Relaxed structures from a DFT study of a free-standing (001) film of 3 cation layers cut from θ (C2/m) Al2O3; indexed on a 11.8 × 2.9 × 5.6 Å cell, bare

They can include metastable forms, forms that only their symmetry keeps from distorting, and reference structures, such as a clean host or a free molecule. Many lattices were held, and may come from another functional. Learned potentials proposed many of the starting structures, and made any amorphous part.

A film (6 Al and 9 O atoms), relaxed in r2SCAN+rVV10:
15
Lattice="2.9037 0 0 1.4518 5.8857 0 0 0 21.4" pbc="T T F"
O 2.901 1.397 6.998
Al 1.45 0.994 7.696
O 2.902 5.077 8.2
Al 1.45 4.266 8.989
O 1.45 2.369 9.22
O 2.902 0.394 10.367
O 2.902 4.08 10.393
Al 2.902 2.268 10.538
Al 2.902 5.71 11.123
O 1.45 1.973 11.83
O 2.902 5.207 12.776
Al 1.45 1.976 13.69
Al 1.45 5.092 13.761
O 2.902 0.997 14.165
O 1.45 3.531 14.402
